- unsupported 12-cation-layer (110) slab cleaved from ferroelectric o-HfO2 (Pca21), polar c axis, bare surfaces: one-shot HSE06 on r²SCAN+rVV10 orbitals and geometries (remark: not checked against measurements) specific surface energy (mean of both faces) 1.67 J/m2, ΔE vs. bulk monoclinic (P21/c) 389.4 meV per cation, energy of the parent bulk crystal relative to the bulk monoclinic (P21/c) phase 71.9 meV per cation